Computed values

- baddeleyite-type hafnium(IV) oxide, silicon–tin defect pair (Si_Hf–Sn_Hf), charge -1, spin 1/2, about C1 symmetry, nucleus: O with 2 Hf at 2.01 to 2.11 Å and 1 Sn at 2.07 Å, 2.07 Å from the atom with the most spin: r²SCAN on HSE06 geometries (remark: this charge is never the stable one; in a test radical the isotropic part was over 25% off the all-electron value) isotropic ¹⁷O hyperfine coupling a -54.0 MHz, axial ¹⁷O hyperfine coupling b (A∥ = a + 2b) -9.74 MHz